First-principles data

[DFT-r2SCAN] 4H-SiC, N_C–O_C center, 4H polytype, charge -1, C1 symmetry, atom: the defect's O, with 2 Si as neighbours: on-site force constant (stiffest axis, with all other atoms held) = 46.3 eV/Å², on-site force constant (middle axis, with all other atoms held) = 12.7 eV/Å², on-site force constant (softest axis, with all other atoms held) = 5.22 eV/Å²
[DFT-r2SCAN] m-ZrO2, N_O–Si_Zr center, charge -1, at a 4-fold site of O, C1 symmetry, atom: the defect's N, with 1 Si, 3 Zr and 4 O as neighbours: on-site force constant (stiffest axis, with all other atoms held) = 25.6 eV/Å², on-site force constant (middle axis, with all other atoms held) = 13.0 eV/Å², on-site force constant (softest axis, with all other atoms held) = 12.1 eV/Å²